{"formula": "LaVOSe₂", "sg": "#12", "xc": "r2SCAN", "density [g/cm³]": 6.23}
{"formula": "Sc₁₁Ir₄Al₉", "sg": "#65", "xc": "r2SCAN", "mean Bader basin volume (Sc) [Å³]": 11.7, "mean Bader basin volume (Ir) [Å³]": 28.8, "mean Bader basin volume (Al) [Å³]": 22.8}
{"formula": "Y3NiSn2", "sg": "Pnma", "xc": "r2SCAN", "mean Bader basin volume (Y) [Å³]": 18.3, "mean Bader basin volume (Ni) [Å³]": 21.5, "mean Bader basin volume (Sn) [Å³]": 38.3}
{"formula": "Ti₂PtAs₂", "sg": "#194", "xc": "r2SCAN", "formation energy [eV/atom]": -0.7}